With ωB97M-V/SMD//B3LYP-D4, we obtain for the wet-etch step in which aqueous H3PO4 breaks the Si-N bond of SiH(NH2)2-NHSiH3 (a cluster representing high-hydrogen-content nitride or polysilazane) (3 further explicit waters, etchant at 1 mol/L, an alternative to the lowest path found, associative path) (remark: this method missed its lab check; ωB97M-V's Si-N barriers are far below those from measured etch rates) an overall free-energy barrier ΔG‡ (25 °C, largest climb from the reactants or any earlier minimum) of 28.6 kJ/mol.
With r²SCAN-D4/SMD//B3LYP-D4, we obtain for the reaction of HF2⁻ with Ge(GeH3)F2-H (a germanium cluster model) in water that breaks the Ge–H bond (3 further explicit waters, etchant at 1 mol/L, associative path) (remark: this method missed its lab check; ωB97M-V's barriers for Ge and SiGe are far above those from measured etch rates) an overall free-energy barrier ΔG‡ (25 °C, largest climb from the reactants or any earlier minimum) of 75.0 kJ/mol and a decadic logarithm of the Eyring–Polanyi rate per bond in s⁻¹ at 25 °C with etchant at 1 mol dm⁻³ of -0.3.
Calculations on the rupture of the Hf–N linkage of Hf(OH)3-NH2, a molecular model of the oxidised hafnium nitride surface, by the F⁻ anion in aqueous medium (3 further explicit waters, etchant at 1 mol/L, a path on which the metal first binds the new group) with LC-ωPBE-D3(BJ)/SMD//B3LYP-D4 (remark: this method missed its lab check; the metal has fewer neighbors than in many solids, so may react far more easily than its film; the metal may hold too few waters; ωB97M-V's barriers on metals are below measured ones) yield an overall free-energy barrier ΔG‡ (25 °C, largest climb from the reactants or any earlier minimum) of 48.4 kJ/mol and a decadic logarithm of the Eyring–Polanyi rate per bond in s⁻¹ at 25 °C with etchant at 1 mol dm⁻³ of 4.3.
With ωB97M-V/SMD//B3LYP-D4, we obtain for the aqueous oxidation of the Ge-H bond of GeH(GeH3)2-H (a cluster model of germanium) by H2O2 with HCl (3 further explicit waters, etchant at 1 mol/L, its parts already together, one-step oxidation) (remark: this method missed its lab check; B3LYP-D4 and ωB97M-V disagree, so the saddle may be misplaced; ωB97M-V's barriers for Ge and SiGe are far above those from measured etch rates) an overall free-energy barrier ΔG‡ (25 °C, largest climb from the reactants or any earlier minimum) of 126.4 kJ/mol and a log10 of the Eyring rate constant per bond (s⁻¹) at 25 °C and 1 M preassociated etchant of -9.3.
With ωB97M-V/SMD//B3LYP-D4, we obtain for Si–Si bond cleavage by water in the Si cluster model Si(SiH3)2(OH)-SiH3 in the aqueous phase (3 further explicit waters, in pure water, associative path) (remark: this method missed its lab check) an overall free-energy barrier ΔG‡ (25 °C, largest climb from the reactants or any earlier minimum) of 105.1 kJ/mol and a log10(k_Eyring/s⁻¹) per bond at 25 °C in pure water of -5.6.
With LC-ωPBE-D3(BJ)/SMD//B3LYP-D4, we obtain for H3PO4-mediated Ta–O bond scission in the Ta2O5 model cluster TaO(OH)2-OTaO(OH)2 in water (3 further explicit waters, etchant at 1 mol/L, a path on which the metal first binds the new group) (remark: this method missed its lab check; the metal has fewer neighbors than in many solids, so may react far more easily than its film; the metal may hold too few waters; ωB97M-V's barriers on metals are below measured ones; forms with a further bridge, which can be much lower, were left out) a ΔG‡ at 25 °C (maximum rise in G from the reactants or any prior on- or off-path minimum) of 59.5 kJ/mol and a decadic logarithm of the Eyring–Polanyi rate per bond in s⁻¹ at 25 °C with etchant at 1 mol dm⁻³ of 2.4.
Calculations on the aqueous SiF3-SnH3 + HF2⁻ reaction (Si–Sn cleavage, SiGeSn cluster model) (3 further explicit waters, etchant at 1 mol/L, associative path) with PBE0-D3(BJ)/SMD//B3LYP-D4 (remark: this method missed its lab check; rough, as its top isn't a saddle) yield an overall free-energy barrier ΔG‡ (25 °C, largest climb from the reactants or any earlier minimum) of 28.1 kJ/mol and a decadic logarithm of the Eyring–Polanyi rate per bond in s⁻¹ at 25 °C with etchant at 1 mol dm⁻³ of 7.9.
Calculations on the aqueous cleavage of the Si-Si bond of Si(AsH2)(SiH3)(OH)-SiH3 (a cluster model of silicon with arsenic) by HF2⁻ (3 further explicit waters, etchant at 1 mol/L, associative path) with ωB97M-V/C-PCM//B3LYP-D4 (remark: this method missed its lab check) yield an overall free-energy barrier ΔG‡ (25 °C, largest climb from the reactants or any earlier minimum) of 71.5 kJ/mol and a decadic logarithm of the Eyring–Polanyi rate per bond in s⁻¹ at 25 °C with etchant at 1 mol dm⁻³ of 0.3.
With LC-ωPBE-D3(BJ)/SMD//B3LYP-D4, we obtain for Si-N bond breaking by H2O (aqueous, Si3N4 cluster model Si(NHSiH3)F2-NHSiH3) (3 further explicit waters, in pure water, associative path) (remark: this method missed its lab check; ωB97M-V's Si-N barriers are far below those from measured etch rates) an overall free-energy barrier ΔG‡ (25 °C, largest climb from the reactants or any earlier minimum) of 37.6 kJ/mol and a log10(k_Eyring/s⁻¹) per bond at 25 °C in pure water of 6.2.
With PBE0-D3(BJ)/SMD//B3LYP-D4, we obtain for Si-Si bond cleavage in SiH2(OH)-SiH2OH (a cluster model of silicon) by F⁻ in aqueous solution (3 further explicit waters, etchant at 1 mol/L, associative path) (remark: this method missed its lab check) an overall free-energy barrier ΔG‡ (25 °C, largest climb from the reactants or any earlier minimum) of 67.4 kJ/mol and a decadic logarithm of the Eyring–Polanyi rate per bond in s⁻¹ at 25 °C with etchant at 1 mol dm⁻³ of 1.0.
Calculations on the aqueous cleavage of the Sb-O bond of Sb(OH)2-OSb(OH)2 (a cluster model of the native oxide of a III-V compound of Sb) by OH⁻ (3 further explicit waters, etchant at 1 mol/L, an alternative to the lowest path found, associative path) with ωB97M-V/C-PCM//B3LYP-D4 (remark: this method missed its lab check) yield an overall free-energy barrier ΔG‡ (25 °C, largest climb from the reactants or any earlier minimum) of 27.1 kJ/mol.
Calculations on the aqueous cleavage of the Si-N bond of Si(OSi(OH)3)(OH)2-NHSiH3 (a cluster model of nitride with silica on it) by water (3 further explicit waters, in pure water, an alternative to the lowest path found, associative path) with ωB97M-V/SMD//B3LYP-D4 (remark: this method missed its lab check; ωB97M-V's Si-N barriers are far below those from measured etch rates) yield an overall free-energy barrier ΔG‡ (25 °C, largest climb from the reactants or any earlier minimum) of 80.5 kJ/mol.
Calculations on the aqueous reaction of HF2⁻ and NH4⁺ with SiF3-N(SiH3)2 (a model cluster for Si3N4) that breaks the Si–N bond (3 further explicit waters, etchant at 1 mol/L, its parts already together, associative path) with r²SCAN-D4/SMD//B3LYP-D4 (remark: this method missed its lab check; rough, as its top isn't a saddle; ωB97M-V's Si-N barriers are far below those from measured etch rates) yield an overall free-energy barrier ΔG‡ (25 °C, largest climb from the reactants or any earlier minimum) of 28.8 kJ/mol and a log10 of the Eyring rate constant per bond (s⁻¹) at 25 °C and 1 M preassociated etchant of 7.8.
With ωB97M-V/C-PCM//B3LYP-D4, we obtain for the aqueous cleavage of the Si-O bond of Si(OSiH3)2(OH)-OSiH3 (a cluster model of SiO2) by water (helped by H3PO4) (3 further explicit waters, etchant at 1 mol/L, an alternative to the lowest path found, associative path) (remark: this method missed its lab check) an overall free-energy barrier ΔG‡ (25 °C, largest climb from the reactants or any earlier minimum) of 100.7 kJ/mol.
Calculations on the aqueous cleavage of the Sn-O bond of Sn(OH)3-OZn(OH)(H2O)2 (a cluster model of an oxide of In, Ga, Zn or Sn, such as IGZO or ITO) by HCl (3 further explicit waters, etchant at 1 mol/L, its parts already together, a path on which the metal first binds the new group) with ωB97M-V/SMD//B3LYP-D4 (remark: this method missed its lab check; the metal has fewer neighbors than in many solids, so may react far more easily than its film; the metal may hold too few waters; ωB97M-V's barriers on metals are below measured ones; forms with a further bridge, which can be much lower, were left out) yield an overall free-energy barrier ΔG‡ (25 °C, largest climb from the reactants or any earlier minimum) of 63.2 kJ/mol and a log10 of the Eyring rate constant per bond (s⁻¹) at 25 °C and 1 M preassociated etchant of 1.7.
Calculations on Si nitride Si-N bond cleavage by HF2⁻ (Si(NH2)2F-NHSiH3 cluster, aqueous phase) (2 further explicit waters, etchant at 1 mol/L, an alternative to the lowest path found, associative path) with LC-ωPBE-D3(BJ)/SMD//B3LYP-D4 (remark: this method missed its lab check; ωB97M-V's Si-N barriers are far below those from measured etch rates) yield an overall free-energy barrier ΔG‡ (25 °C, largest climb from the reactants or any earlier minimum) of 62.9 kJ/mol.